When the reaction Mo(NMe2)4 → Mo(NMe2)3* + NMe2* (Mo(NMe2)4 = tetrakis(dimethylamido)molybdenum) at a full inhibitor layer of acetylacetone (enol) (bound by Hacac → C5H7O2* + ½ H2; 3.3 per nm²), less one molecule per cell, on bare Mo(110) (1.54 nm² cell) is calculated with rev-vdW-DF2//r2SCAN+rVV10 (remark: not checked against measurements; a product has no bond to the surface, and might desorb), the reaction energy (from the separated reactants to the adsorbed products) is 0.16 eV. When the reaction Cu(cyclo[CCHCHCHCH])(P(CH3)3)* → Cu(P(CH3)3)* + cyclo[CCHCHCHCH]* on Cu(111) is calculated with r2SCAN+rVV10//rev-vdW-DF2 (remark: this method puts whole depositions too far uphill), the reaction energy (each species adsorbed separately) is 0.89 eV. When the reaction SiF2* → SiF* + F* on Si-terminated C54-TiSi2(111) precovered with 17.6 Si per nm² (1.36 nm² cell) is calculated with RPBE//rev-vdW-DF2 (remark: not checked against measurements; the surface itself rearranges; the layer rearranges into a lower form than its reference; the layer has a lower arrangement that the search missed; the search may have missed a lower arrangement of the layer), the reaction energy (each species adsorbed separately) is 0.42 eV. We ran HSE06-D3(BJ)//r2SCAN+rVV10 on the reaction O-H* + HfCl4 → O-HfCl3* + HCl at a full inhibitor layer of 3-hexyne (bound by hexyne + H* → C6H11*; 2.7 per nm²) on amorphous MoO3 with 4.1 × 10¹⁴ OH/cm² (model of Mo native oxide) (1.46 nm² cell) (remark: not checked against measurements; one patch of a glass that a learned potential made) and found that its reaction energy (from the separated reactants to the separated products) is 0.55 eV. We ran r2SCAN+rVV10 on the reaction Si-O + H2 → Si-H + H-O of one molecule with one Si-O bond in HfSiO4 (amorphous) (at one 1.6 Å bond picked for a low product, with the attacked Si bonded to 4 O, and the leaving O to 2 Si at an angle of 130° to the bond) (remark: this method missed its lab check on reaction energies; a learned potential made the glass; the search is unsure in glasses with a metal; the attacked bond doesn't fully break) and found that its reaction energy (from the free gas and the empty glass, negative if favourable) is 0.20 eV. We ran optB88-vdW//rev-vdW-DF2 on the bond scission of adsorbed CH3N that gives CH3* and N* on cobalt (0001) (remark: not checked against measurements) and found that its reaction energy (each species adsorbed separately) is 0.20 eV. When the reaction Si-F + HBr → Si-Br + HF of one molecule with one Si-F bond in fluorosilicate glass (SiOF) with 7 atomic percent fluorine (model composition Si36F8O68) (at one 1.58 Å bond picked as typical, with the attacked Si bonded to F at 1.58, O at 1.60, O at 1.60 and O at 1.63 Å, and the leaving F to 1 Si) is calculated with PBE0-D3(BJ) on r2SCAN+rVV10 geometries (remark: the same calculation in r2SCAN+rVV10 missed its lab check on reaction energies; the glass is a bond-switching model), the reaction energy (from the free gas and the empty glass, with the by-product removed to the gas, negative if favourable) is 0.59 eV. We ran RPBE//rev-vdW-DF2 on the reaction Ta(N(CH3)2)N* → TaN* + N(CH3)2* on N-terminated ε-TaN(10-11) (remark: this method puts whole depositions too far uphill) and found that its reaction energy (each species adsorbed separately) is 0.34 eV. We ran r2SCAN+rVV10//rev-vdW-DF2 on SiHN(CH3)2(a) → N(CH3)2(a) + SiH(a) at the Si-terminated MoSi2(112) surface, tetragonal polymorph (remark: not checked against measurements; the surface itself rearranges) and found that its reaction energy (each species adsorbed separately) is 0.00 eV. When the reaction Si-C + NH3 → Si-NH2 + H-C of one molecule with one Si-C bond in hydrogenated amorphous SiCN with 39 atomic percent hydrogen (simulated as Si36N22C28H54) (lowest found in a search over such bonds) is calculated with r2SCAN+rVV10 (remark: this method missed its lab check on reaction energies; the glass is a bond-switching model), the reaction energy (from the free gas and the empty glass, negative if favourable) is -1.58 eV. We ran rev-vdW-DF2//r2SCAN+rVV10 on the reaction Ge2H5* → GeH* + GeH4(g) (elimination from an adsorbed fragment; the group's GeH3 leaves with one of its own H atoms) at two bonded surface atoms (Ge-Ge2H5 and Ge-H) on otherwise H-terminated Si(110) (1.25 nm² cell) (remark: not checked against measurements) and found that its reaction energy (to the separated products) is 1.32 eV. We ran HSE06-D3(BJ)//r2SCAN+rVV10 on the reaction O-Hf(C5H5)(NMe2)2* → O-Hf(C5H5)(NMeCH2)* + HNMe2 (hydrogen transfer between ligands; following O-H* + HfCp(NMe2)3 → O-Hf(C5H5)(NMe2)2* + HNMe2; the grafted Hf is bonded to one O of the surface) on α-cristobalite SiO2(101) with 4.9 single silanols per nm² (1.63 nm² cell) (remark: not checked against measurements) and found that its reaction energy (to the separated products, at the best site found) is 1.83 eV and its reaction energy (to the adsorbed products, before desorption) is 0.69 eV. We ran rev-vdW-DF2 on the elementary step cyclo[C(CH2CH3)CH2CH2CH2CH2]* → cyclo[C(CH2CH3)CH2CH2CH2CH]* + H* on the Ru(10-11) surface (remark: not checked against measurements) and found that its reaction energy (each species adsorbed separately) is -0.76 eV. We ran RPBE//rev-vdW-DF2 on the reaction O3* → O2* + O* on Rh(211) (remark: not checked against measurements) and found that its reaction energy (each species adsorbed separately) is -2.73 eV. We ran rev-vdW-DF2//r2SCAN+rVV10 on the etch step HBr(g) → Br (on 1 Zr) + H (on 1 O) (HBr splitting its H-Br bond, starting over Zr and O) on bare monoclinic ZrO2(-111) (1.33 nm² cell) (remark: not checked against measurements) and found that its reaction energy (from the separated reactants to the product) is -1.87 eV. When the reaction OctSH → C8H17S* + H* (by S-H scission; OctSH = 1-octanethiol) on amorphous Al2O3 with 7.2 OH/nm² (2.22 nm² cell) is calculated with r2SCAN+rVV10 (remark: not checked against measurements; one patch of a glass that a learned potential made; the slab has a lower form), the reaction energy (from the separated reactants to the adsorbed products) is -0.71 eV. When the reaction O-H* + SiMe2(NMe2)2 → O-SiMe2(NMe2)* + HNMe2 (SiMe2(NMe2)2 = bis(dimethylamino)dimethylsilane) on OH/NH-covered β-Si3N4(0001), with 6.0 OH nm⁻² and 6.0 NH nm⁻² (1.50 nm² cell) is calculated with HSE06-D3(BJ)//r2SCAN+rVV10 (remark: not checked against measurements; the slab has a lower form), the reaction energy (from the separated reactants to the adsorbed products) is -2.07 eV, the reaction energy (from the separated reactants to the separated products) is -1.20 eV and the desorption energy of the gaseous product is 0.87 eV. We ran rev-vdW-DF2 on COH(ads) → CO(ads) + H(ads) on Al-terminated Al3Ta(110) (remark: not checked against measurements) and found that its reaction energy (each species adsorbed separately) is -0.53 eV. We ran HSE06-D3(BJ)//r2SCAN+rVV10 on the reaction [C5H7O2]* + Ru(tmm)(CO)3 → [C5H7O2]Ru(tmm)(CO)2* + CO (Ru(tmm)(CO)3 = tricarbonyl(trimethylenemethane)ruthenium) at a full inhibitor layer of acetylacetone (enol) (bound by Hacac + OH* → C5H7O2* + H2O; 2.8 per nm²), less one molecule per cell, on wurtzite CoO(0001) with 5.7 bridging OH per nm² (a model of cobalt's native oxide) (1.40 nm² cell) (remark: not checked against measurements; other bonds change too) and found that its reaction energy (from the separated reactants to the adsorbed products) is 1.48 eV and its reaction energy (from the separated reactants to the separated products) is 1.68 eV. When SiF3CH3* dissociation to CH3* + SiF3* on NbSi2(10-12)-Si is calculated with rev-vdW-DF2 (remark: not checked against measurements), the reaction energy (each species adsorbed separately) is -0.34 eV. We ran r2SCAN+rVV10//rev-vdW-DF2 on the decomposition of adsorbed SiIN(C(CH3)(NCH3))(CH3) to adsorbed SiN(C(CH3)(NCH3))(CH3) and an adsorbed iodine atom on the silicon-terminated (111) surface of NiSi2 (remark: not checked against measurements) and found that its reaction energy (each species adsorbed separately) is -0.14 eV. When the etch step (*Si)SiH3 + *Si-H → *Si-*Si + SiH4(g), where the two that stay were already bonded before the step (SiH4 leaving, with a neighbour's H; once the site has reacted with 2 H2) on Si(100)-(2×1) surface with every surface dimer terminated by one H per atom (1.18 nm² cell) is calculated with HSE06-D3(BJ)//r2SCAN+rVV10 (remark: r2SCAN+rVV10 missed its lab check on desorption), the reaction energy (to the separated products) is 1.96 eV. We ran optB88-vdW//r2SCAN+rVV10 on the reaction [C5H7O2]* + MoOCl4 → Cl* + [C5H7O2]MoOCl3* at a full inhibitor layer of acetylacetone (enol) (bound by Hacac → C5H7O2* + ½ H2; 3.4 per nm²) on bare TiN(100) slab (1.78 nm² cell) (remark: not checked against measurements; in the adsorbed product the ligand only bridges to the surface) and found that its reaction energy (from the separated reactants to the adsorbed products) is 0.02 eV. We ran optB88-vdW//r2SCAN+rVV10 on the reaction O-H* + Hf(NMe2)4 → O-Hf(NMe2)3* + HNMe2 (Hf(NMe2)4 = tetrakis(dimethylamido)hafnium) at a full inhibitor layer of trichloro(propyl)silane (bound by Si(nPr)Cl3 + H* → SiC3H7Cl2* + HCl; 2.5 per nm²) on amorphous HfO2 with 6.7 OH/nm² (1.19 nm² cell) (remark: not checked against measurements; a surface atom is drawn up, over an unknown barrier; one patch of a glass that a learned potential made; other bonds change too) and found that its reaction energy (from the separated reactants to the adsorbed products) is -0.86 eV.